Calculated properties

B2 MnPd, (110) plane strained biaxially by +2%
functional: r²SCAN
remark: not the ground state; doubtful
mean Fermi velocity: 5.609 10⁵ m/s
energy relative to the unstrained cell: 5.236 meV/atom

Ba2GaAl (R3m), +4.5% biaxial strain in the (0001) plane
functional: r²SCAN
remark: doubtful
mean Fermi velocity: 2.527 10⁵ m/s

AuCu₂Zn (Pmmm, #47)
functional: r²SCAN+rVV10
mean Fermi velocity: 10.27 10⁵ m/s

L1₂-ordered AgPd₃, biaxially strained by -2.25% in the (001) plane, cell otherwise fixed
functional: MVS
remark: doubtful
mean Fermi velocity: 3.104 10⁵ m/s

MgScZr (P3m1)
functional: optPBE-vdW
remark: doubtful
mean Fermi velocity: 2.030 10⁵ m/s

MgScSi₂ (P4/mmm, #123), cell parameters taken from MgScGe₂
functional: DFT-LDA
remark: doubtful
mean Fermi velocity: 5.987 10⁵ m/s

La₂RuSe (P4/mmm, #123)
functional: mBEEF
remark: doubtful
mean Fermi velocity: 2.832 10⁵ m/s

zirconium monosulfide (ZrS) (P4/nmm, #129)
functional: TM
remark: doubtful
mean Fermi velocity: 4.661 10⁵ m/s

MgAl3 (Pm-3m)
functional: SCAN
remark: doubtful
mean Fermi velocity: 13.29 10⁵ m/s

AgAl₂V (P4/mmm, #123)
functional: rMS-RPBEl
remark: doubtful
mean Fermi velocity: 3.882 10⁵ m/s

BiGaInN (P3m1, #156)
functional: GGA-PBEsol
remark: doubtful
mean Fermi velocity: 7.338 10⁵ m/s

CoW (Pm-3m)
functional: GGA-PBEsol
remark: not the ground state; doubtful
mean Fermi velocity: 2.819 10⁵ m/s